Compound & Space group & System & Method & Quadrupole coupling eQVzz/h of ¹¹B [MHz] & Net spin on the atom (in its Voronoi cell) [electrons] \\
\hline
h-BN & P63/mmc & Al on B's site next to a vacancy of N, at the measured lattice, charge 0, spin 1/2, about C2 symmetry, nucleus: B with 2 N at 1.43 Å, with the most spin, mean of 2 alike & r2SCAN on HSE06 geometries & 3.73 & 0.339 \\